| Crystal | Space group | Functional | Computed energy gap [eV] |
|---|---|---|---|
| ZnSiN2 | R3m, #160 | r2SCAN meta-GGA | 1.2 |